Mn6Fe6Co2Ni [Cm] by DFT-HSE06 (remark: doubtful: it includes the strain energy of another functional's geometry) => energy of mixing from Mn2Fe2Ni and Mn2Fe2Co in the R3m structure 5.372 meV/atom
Co1 Fe6 Mn6 Ni2 [Cm, monoclinic] by HISS (remark: doubtful: it includes the strain energy of another functional's geometry) => energy of mixing from Mn2Fe2Ni and Mn2Fe2Co in the R3m structure -1373 meV/atom